Computed values

Calculations on monoclinic K2CoF2Br2 (#12) (+1% biaxial strain parallel to (001)) with CHGNet 0.3.0 (machine-learned potential) (remark: without LO-TO splitting) yield an ω_max(Γ) of 357 cm-1.

With GGA-PBEsol, we obtain for ZnPtSb (F-43m) a volume per atom of 19.5 A^3/atom.

Calculations on tetragonal Mo2NbSb (#131) with SOGGA11 yield a formation energy of -0.11 eV atom⁻¹.

With HSE, we obtain for orthorhombic Sc2Si (#63) a theoretical band gap of 0.00 eV.

With GGA-PBEsol, we obtain for tetragonal perovskite SrHfO3 a min. optical phonon freq. at Γ (imag. as negative) of -79.72 cm-1, an ε∞ (isotropic average) of 4.485, a polarization-averaged long-wavelength refractive index of 2.118 and a birefringence Δn (ne − no) of 0.034.

With RPA@r2SCAN, we obtain for trigonal SiGe (#164) an E − EZB of 19.41 meV atom⁻¹.

With HLE17, we obtain for MgMn3SeSTe2 (Pm) (on the lattice of MgCd3SeSTe2) a highest spin magnetic moment among all atomic sites of 4.565 μB.

With vdW-DF-C09, we obtain for cubic La3Sn (#221) a density of electronic states g(E) within roughly 0.4 eV on either side of the Fermi level of 1.113 states/eV per atom.